We ran PBEsol on the (110) surface of Hf2RuZn (#123) (11.4-Å-thick slab) and found that its D(E) averaged from about 0.2 eV below to about 0.2 eV above EF is 0.508 states/eV per atom.

We ran OFR2 on the (100) surface of Mg2Sn5 (#127) (15.6-Å-thick slab) and found that its D(E) averaged from about 0.2 eV below to about 0.2 eV above EF is 0.434 states/eV per atom.

We ran HSE06 on Sr4Mg3Zn2 (#12) and found that its D(E) averaged from about 0.2 eV below to about 0.2 eV above EF is 0.666 states/eV per atom.

When the (101) surface of Ir2AuSi2 (#139) (10.4-Å-thick slab) is calculated with r2SCAN+SOC, the D(E) averaged from about 0.2 eV below to about 0.2 eV above EF is 0.260 states/eV per atom.

When HfGeTe (#129) is calculated with r2SCAN, the D(E) averaged from about 0.2 eV below to about 0.2 eV above EF is 0.176 states/eV per atom.

When the (10-10) surface of ZrRuAl (#189) (14.7-Å-thick slab) is calculated with HSE06, the D(E) averaged from about 0.2 eV below to about 0.2 eV above EF is 0.474 states/eV per atom.

When Sc2Pd2Sn (#166) is calculated with LDA, the D(E) averaged from about 0.2 eV below to about 0.2 eV above EF is 0.254 states/eV per atom.

When the (110) surface of Pt2Pd (I4/mmm) (5.9 Å film) is calculated with MS-B86bl, the D(E) averaged from about 0.2 eV below to about 0.2 eV above EF is 1.901 states/eV per atom.

When the (100) surface of Ca3Zn (Pnma) (3.9 Å film) is calculated with N12, the D(E) averaged from about 0.2 eV below to about 0.2 eV above EF is 0.959 states/eV per atom.

When Cr3Rh4 (#139) is calculated with r2SCAN, the D(E) averaged from about 0.2 eV below to about 0.2 eV above EF is 0.902 states/eV per atom.

We ran HSE06 on ScGe (#62) and found that its D(E) averaged from about 0.2 eV below to about 0.2 eV above EF is 0.343 states/eV per atom.

We ran HSE06 on the (11-20) surface of Sc4PdZnGa2 (#166) (7.0-Å-thick slab) and found that its D(E) averaged from about 0.2 eV below to about 0.2 eV above EF is 0.515 states/eV per atom.